At the HSE06 level, Al4 Mo2 Sc1 in I4/mmm, no. 139 shows a calculated band gap of 0.0 eV.
At the HSE12s level, Al1 Ga1 In3 N5 in Imm2, no. 44 shows a calculated band gap of 1.5 eV.
According to PBEsol, C2 Hf4 Mo1 N4 Nb1 in P1, no. 1 has a calculated band gap of 0.0 eV.
At the PBEsol level, the In2 Pd1 Zr1 (110) surface in P4/mmm, no. 123 (6.8 Å thin film) shows a calculated band gap of 0.0 eV.